Sr11In4 (Pm-3m), no spin; r2SCAN meta-GGA; enthalpy of formation: -0.26 eV per atom
tetragonal Si(CN2)2 (P-4); r2SCAN+rVV10; static k value: 4.3
rhombohedral LiAgGe2Te3 (R3m), gap: HSE06, wavelength: 589, thickness: 500; an independent-particle absorption spectrum (r2SCAN+rVV10, shifted to HSE06's gap); theoretical absorption onset offset E_onset − Eg: 0.17 eV; spread in the absorption edge across light polarizations: 0.05 eV; absorption coefficient at 589 nm: 67.63 per μm; theoretical maximum solar cell efficiency for a film 500 nm thick: 28.0 %; real part of the complex refractive index at 589 nm: 5.87; birefringence (λ = 589 nm): 1.313
tetragonal CuTlGa2 (P4/nmm), spin-restricted; r2SCAN meta-GGA; mass density: 8.56 g/cm³; cohesion energy: 2.88 eV per atom; electronic density of states at the Fermi level N(EF): 0.319 per eV per atom